DFT results

## Al2BiSb (I-42d), Bi vacancy, in the growth that favours it most
r2SCAN+rVV10 with HSE06 band edges results
remark: further charges may be stable
formation energy with Fermi level in mid gap: 3.02 eV

## Ti2Ni2GaSb (I-42d, #122), C substitutional on Sb (C_Sb), in the growth environment that most promotes this defect
r2SCAN with HSE06 band edges results
remark: further charges may be stable
formation energy with Fermi level in mid gap: 4.83 eV